Calculated properties

According to r2SCAN+U, Ti2VO5 [C2/c] has an energetic preference for ferromagnetism over the lowest-lying alternative ordering of -3.9 meV per magnetic atom.